First-principles data

## Eu2OF2 (P-3m1), face: (0 0 1)
r²SCAN results
contribution of {0001} to the surface area of the equilibrium crystal shape (ECS): 30 %

## LiY2CCl2 (P-3m1), face: (0 0 1)
r²SCAN results
contribution of {0001} to the surface area of the equilibrium crystal shape (ECS): 41 %

## Na2ThAs2 (P-3m1), face: (0 0 1)
r²SCAN results
contribution of {0001} to the surface area of the equilibrium crystal shape (ECS): 50 %

## EuCu2Te2 (P-3m1), face: (0 0 1)
r2SCAN+rVV10 results
contribution of {0001} to the surface area of the equilibrium crystal shape (ECS): 26 %

## EuGaGeH (P3m1)
r²SCAN results
contribution of {0001} to the surface area of the equilibrium crystal shape (ECS): 13 %

## Na3La2Th (P-3m1), face: (0 0 1)
r²SCAN results
contribution of {0001} to the surface area of the equilibrium crystal shape (ECS): 49 %

## Y2CF2 (P-3m1), face: (0 0 1)
r²SCAN results
contribution of {0001} to the surface area of the equilibrium crystal shape (ECS): 54 %